DFT results

Q: What does WC give for La1 Nb1 O4 (space group #141)?
A: The conduction-band effective mass is 1.08 m₀.

Task: estimate the SevenNet-0 (machine-learned potential) result for hexagonal Pd2Si.
Answer: ΔE_f -0.68 eV per atom
Experiment gives it a formation enthalpy of -0.828 eV/atom (298 K).